DFT results

compound, case, method, remark, result
SiO₂/Si(001) interface at a compressive biaxial strain of 1.5%, Si atom (bonded to 4 Si at 2.31 to 2.34 Å; 4.4 Å from the defect's centre; 7.7 Å into the Si from the interface) at interstitial H (charge -1; 9.0 Å into the Si from the interface) in a stack, r2SCAN ΔSCF on HSE06 geometries, atoms' shifts narrowly missed their lab check; one small model of the interface; the frozen core made Si's shifts 12% too large in test molecules, Si 2p core-level shift relative to the same atom in the defect-free structure -0.31 eV
SiO₂/4H-SiC(112̄0) system with nitrogen incorporation, "Si atom (bonded to 1 O at 1.63 Å, 2 C at 1.78 to 1.91 Å and 1 N at 1.79 Å; 1.8 Å from the defect's centre; 0.8 Å into the 4H-SiC from the interface) at a C dangling bond (backed by three Si) (charge -1; 0.7 Å into the 4H-SiC from the interface) in a stack", r2SCAN ΔSCF on HSE06 geometries, atoms' shifts narrowly missed their lab check; one small model of the interface; the frozen core made Si's shifts 12% too large in test molecules, Si 2p core-level shift relative to the same atom in the defect-free structure -1.09 eV
elemental silicon (Si), "point defect Ta_Si, charge +1, atom: Si with 4 Si at 2.36 to 2.43 Å and 1 Ta at 3.16 Å, 3.2 Å from the defect", HSE06 ΔSCF on r2SCAN geometries, such values missed their lab check; one k-point can split like atoms by about 0.3 eV; the frozen core may make Si's shifts 10 to 20% too large, Si 2p BE shift vs. pristine crystal 0.48 eV